Calculated properties

When the C atom occupying a grain-boundary interstice in hcp Ru, asymmetric 64° boundary, (8 -9 1 12)/(3 2 -5 -18) (site at rank 32 of 106 in descending stability according to a machine-learned interatomic potential, solute atoms per area 0.8 nm⁻²) is calculated with r²SCAN, the closest C-Ru approach is 1.94 Å, the net atomic charge of the C solute from Bader analysis is -0.79 e and the volume of the Voronoi polyhedron around the C solute is 9.3 Å^3.